With r2SCAN meta-GGA, we obtain for the Yb-Ti-Al compound YbTi2Al20 in #227 a states at Fermi level with spin-orbit coupling of 0.37 per eV per atom.

With r2SCAN meta-GGA, we obtain for ordered Sc5Sb1.5As1.5 in #189 a states at Fermi level with spin-orbit coupling of 0.60 per eV per atom.

Calculations on BaMg6Au3 in P21/m with r2SCAN meta-GGA yield a states at Fermi level with spin-orbit coupling of 0.42 per eV per atom.

With r2SCAN meta-GGA, we obtain for ZrTa2Co9 in R-3m a states at Fermi level with spin-orbit coupling of 1.19 per eV per atom and a cohesive energy with spin-orbit coupling of 5.28 eV/atom.

With r2SCAN meta-GGA, we obtain for the radium rhenium oxide RaRe2O6 in #65 a states at Fermi level with spin-orbit coupling of 0.33 per eV per atom.

Calculations on Nb2W4Mo3 in P-3m1 with r2SCAN meta-GGA yield a states at Fermi level with spin-orbit coupling of 0.42 per eV per atom.

Calculations on the Sr-Sc-Sn compound Sr3ScSn6 in #167 with r2SCAN meta-GGA yield a states at Fermi level with spin-orbit coupling of 0.55 per eV per atom.

With r2SCAN+rVV10, we obtain for PdBi4 in P4/nbm a states at Fermi level with spin-orbit coupling of 0.44 per eV per atom.

Calculations on ordered Ba2.5Ca0.5Au2 in #12 with r2SCAN meta-GGA yield a states at Fermi level with spin-orbit coupling of 0.64 per eV per atom.

With r2SCAN meta-GGA, we obtain for the Ti-Pd-Au compound Ti2PdAu in #123 a states at Fermi level with spin-orbit coupling of 0.80 per eV per atom.

Calculations on the zirconium tin nitride Zr3SnN2 in #194 with r2SCAN meta-GGA yield a states at Fermi level with spin-orbit coupling of 0.29 per eV per atom.

With r2SCAN meta-GGA, we obtain for the Au-Zn-Ga compound Au2ZnGa2 in #164 a states at Fermi level with spin-orbit coupling of 0.25 per eV per atom.